First-principles data

Crystal & Symmetry & System & Theory & Remark & Result & observed \\
\hline
TeSe$_2$ & C2, #5 & - & evGW0 from r2SCAN & - & lowest direct quasiparticle bandgap at the evGW₀ level 1.33 eV & - \\
MnIr7 & Fm-3m & - & DFT (r2SCAN) & - & volume 14.1 A^3/atom & - \\
Sc$_2$ZnGa$_5$ & Pbam, #55 & - & DFT (r2SCAN) & - & E$_{form}$ -0.52 eV/atom & - \\
CoNbO$_4$ & C2/m, #12 & - & an optimally tuned hybrid (PBE-based, with a spin-orbit correction) & - & calculated E$_g$^dir − E$_g$ (optimally tuned hybrid) 0.00 eV & - \\
Ni$_{24}$Ge$_8$C & Pm$\bar{3}$m, #221 & no spin & DFT (r2SCAN) & - & E$_{form}$ -0.20 eV/atom & - \\
TiO2(B) & C2/m & neutral O vacancy, O-rich & r2SCAN+rVV10 & - & defect formation energy 5.54 eV & - \\
LiGa2AsSe2 & I-4m2 & - & r2SCAN+rVV10 & - & volume 22.7 A^3/atom & - \\
Ti2WIn & P4/mmm & - & r2SCAN+rVV10 & - & volume 17.2 A^3/atom & - \\
SmTiCo$_{11}$ & Imm2, #44 & - & DFT (r2SCAN) & 4f moments left out & maximum local moment m$_{max}$ 1.97 Bohr magnetons; J$_s$ 1.24 T; magnitude of the spin polarisation P at the Fermi energy 41 %; energy advantage of parallel spin alignment over the best alternative arrangement 102 meV per magnetic atom & - \\
Pu$_2$Cu$_7$ & R$\bar{3}$m, #166 & - & DFT (r2SCAN) & - & magnetization M 1.33 Bohr magnetons per atom & - \\
Ca$_2$OsAl$_3$ & P6$_3$/mmc, #194 & - & DFT (r2SCAN) & - & bulk modulus B$_0$ 80 GPa & - \\
MgNi2Bi4 & Cmcm & - & r2SCAN+rVV10 & - & calculated density 9.69 g cm⁻³; decomposition energy ΔE$_d$ (compound minus competing phases) -26 meV atom⁻¹; cohesive energy 3.23 eV/atom; DOS(E$_F$) 0.41 per eV per atom & - \\
chalcopyrite MgSiP$_2$ & I$\bar{4}$2d, #122 & - & HSE06 with spin-orbit coupling where it matters, averaged at 300 K, over all directions & - & ⟨m$_h$*⟩ (HSE06) 0.48 m0 & - \\
In2BiAs & P-4m2 & - & r2SCAN+rVV10 & - & E$_{form}$ -0.15 eV/atom & - \\
CuNiPdO$_4$ & Imma, #74 & - & r2SCANh & - & volume 10.6 A^3/atom & - \\
Mn3V2O8 & Cmce & (110) surface & r2SCAN+U & - & E$_{ads}$(H$_2$O) on a metal or metalloid ion -1.20 eV; E$_{ads}$(NH$_3$) on a metal or metalloid ion -1.31 eV; cation-site adsorption energy of H$_2$O relative to that of NH$_3$ 0.11 eV & - \\
Rb$_2$Zn$_3$SiAs$_4$ & Ibam, #72 & - & r2SCAN+rVV10 & - & magnetization M 0.00 Bohr magnetons per atom & - \\
SrP2O6 & P21/c & (001) surface & DFT (r2SCAN) & - & ionisation energy 8.26 eV & - \\
TiGe & Pnma, #62 & - & DFT (r2SCAN) & - & rigidity modulus 78 GPa; elastic modulus (E) 198 GPa & - \\
FeAl2O4 & Fd-3m & - & DFT (r2SCAN) & - & E$_{form}$ -2.72 eV/atom & formation enthalpy = -1947.7 kJ/mol (hercynite, 298 K) \\
Y$_2$MgNi$_2$ & P4/mbm, #127 & (110) facet, no spin & DFT (r2SCAN) & - & surface energy γ 1.25 J m⁻² & - \\
WSn & P2$_1$3, #198 & - & DFT (r2SCAN) & - & volume 18.5 A^3/atom & - \\
ordered YMg$_{0.75}$Zn$_{0.25}$ & P4/mmm, #123 & (100) facet & r2SCAN+rVV10 & - & surface energy γ 1.22 J m⁻² & - \\
ordered Cd$_{0.2}$Zn$_{0.8}$Te & P3m1, #156 & silver-on-cadmium substitution ($\mathrm{Ag_{Cd}}$) & r2SCAN+rVV10, against HSE06's band edges & - & defect luminescence band maximum 1.12 eV; classical capture barrier height in the configuration coordinate diagram 1.71 eV & - \\
SrLaNi8B2 & P6/mmm, hexagonal & - & DFT (LDA) & - & calculated energy gap 0.00 eV & - \\
BeZnSi$_2$P$_4$ & C2, #5 & - & DFT (r2SCAN) & - & magnetization M 0.00 Bohr magnetons per atom & - \\
ZrNbTe$_4$ & C2/m, #12 & - & r2SCAN+D4 & - & calculated energy gap 0.00 eV & - \\
CaAg$_8$Al$_7$Te$_{16}$ & I$\bar{4}$, #82 & - & HSEsol & - & calculated density 5.33 g cm⁻³; decomposition energy ΔE$_d$ (compound minus competing phases) 57 meV atom⁻¹ & - \\
SrGa$_2$Sb$_2$O$_7$ & R32, #155 & - & r2SCAN+rVV10 & - & volume 16.7 A^3/atom & - \\
Ba$_6$In$_7$O$_{16}$ & I$\bar{4}$3d, #220 & (100) facet & DFT (r2SCAN) & - & surface energy γ 0.56 J m⁻² & - \\
defect chalcopyrite ZnGa2Se4 & I-4 & neutral Ga vacancy, Ga-rich & r2SCAN+rVV10 & - & defect formation energy 3.58 eV & - \\
Y$_2$Cd$_3$Si & Pmc2$_1$, #26 & - & DFT (r2SCAN) & - & E$_{form}$ -0.43 eV/atom & - \\